When P₅W₂ in Pnma, #62 (nonmagnetic calculation) is calculated with r²SCAN+rVV10, the ΔHf is -0.3 eV/atom.
We ran r²SCAN+rVV10 on CuInSn2SiN4 in R3m and found that its ΔHf is -0.1 eV/atom.
When AuCd₂LiS₄ in Cmmm, #65 is calculated with r2SCAN, the ΔHf is -0.6 eV/atom.
We ran r2SCAN on Ca₃Sb₄Y₂ in P4₁, #76 and found that its ΔHf is -1.3 eV/atom.
We ran r2SCAN on NbWMn6 in Cm and found that its ΔHf is 0.1 eV/atom.
When CuNi₄Se₅ in Pmma, #51 is calculated with r²SCAN+rVV10, the ΔHf is -0.3 eV/atom.
We ran r2SCAN on C₂Mo₇ in P-3m1, #164 and found that its ΔHf is 0.1 eV/atom.
When HfMnZn2 in Pmm2 is calculated with r2SCAN, the ΔHf is -0.2 eV/atom.
When Mg₃N₃Y in R-3, #148 is calculated with r2SCAN, the ΔHf is -1.0 eV/atom.
When Mg3W5Ag2 in P4/nmm is calculated with r2SCAN, the ΔHf is -0.1 eV/atom.
We ran r2SCAN on AlCoFeLi₂S₅ in P1, #1 and found that its ΔHf is -1.0 eV/atom.
We ran r2SCAN on TaSn in Imm2 and found that its ΔHf is 0.1 eV/atom.
We ran HSE06+D3 on C₂₀H₁₈O₂N₄ in C2/m, #12 and found that its ΔHf is 0.1 eV/atom.
We ran r²SCAN+U+rVV10 on F₇MoSe in P-3m1, #164 and found that its ΔHf is -2.1 eV/atom.
When ScInSb2 in Pc is calculated with r²SCAN+rVV10, the ΔHf is -0.6 eV/atom.
We ran r²SCAN+rVV10 on pilsenite (Bi₄Te₃) and found that its ΔHf is -0.2 eV/atom.
We ran r²SCAN+rVV10 on copper(II) selenide in F-43m, #216 (nonmagnetic calculation) and found that its ΔHf is -0.2 eV/atom. When CuSe (α, P63/mmc) is measured, the formation enthalpy is -39.5 kJ/mol (298.15 K, direct synthesis calorimetry).
When BiPd2ZrS6 in P21/c (no spin) is calculated with r²SCAN+rVV10, the ΔHf is -0.8 eV/atom.
We ran r²SCAN+rVV10 on Cr2SiSe5 in P-1 and found that its ΔHf is -0.7 eV/atom.
When SnZn₂Zr₂ in P4/mbm, #127 is calculated with r2SCAN, the ΔHf is -0.4 eV/atom.
When Mn₂O₆Pt in P-31m, #162 is calculated with r²SCAN+U+rVV10, the ΔHf is -1.4 eV/atom.
When Al₂FeTa in C2/m, #12 is calculated with r2SCAN, the ΔHf is -0.3 eV/atom.
We ran r²SCAN+U on MgO₃V₂ in P-3m1, #164 and found that its ΔHf is -2.4 eV/atom.
We ran r2SCAN on Cu₄MoO₅ in P2, #3 (nonmagnetic calculation) and found that its ΔHf is -1.1 eV/atom.